DFT results

| Compound | Symmetry | System | Theory | Remark | Surface formation energy [J m⁻²] |
|---|---|---|---|---|---|
| monoclinic Pb₂Pt₂Ac (101) | P2₁/m | - | r²SCAN | perhaps lowered by a distortion | 0.72 |
| LaRh | Pm-3m | (110) surface | r²SCAN+rVV10 | - | 1.02 |
| cubic Al₂PtLi (110) | Fm3̄m | - | r²SCAN+rVV10 | - | 1.47 |
| AcInSi | Imma | (103) surface | r²SCAN | - | 0.76 |
| cubic Rh₃HfB (100) | Pm3̄m | - | r²SCAN+rVV10 | - | 2.60 |
| rhombohedral InLuS₂ (0001) | R3̄m | - | r²SCAN+rVV10 | - | 0.21 |
| cubic Ni₃Th₃Sb₄ (211) | I4̄3d | spin-restricted | r²SCAN+rVV10 | may be polar | 1.57 |
| cubic PbAuSr (111) | F4̄3m | - | r²SCAN | - | 0.63 |
| monoclinic Ce₄B₃C₄ (001) | P2/m | - | r²SCAN+rVV10 | - | 1.80 |
| hexagonal NbBaS₃ (213̄0) | P6₃/mmc | - | r²SCAN | - | 0.33 |
| CsCl-type GaRh (100) | - | - | r²SCAN | - | 1.52 |
| orthorhombic Al₂Ba (011) | Imma | - | PBE | - | 0.46 |